DFT results

| Formula | Symmetry | Functional | Onset of direct absorption at 1 per μm [eV] | Theoretical onset above band gap [eV] | Onset of direct absorption at 10 per μm [eV] | Direct absorption at 589 nm [per μm] | Efficiency of an ideal solar cell 0.5 μm thick by direct absorption [%] |
|---|---|---|---|---|---|---|---|
| RbKHgBr4 | P21/m | r2SCAN+rVV10 shifted to the HSE06 gap | 3.45 | 0.03 | 3.95 | 0.00 | 1.4 |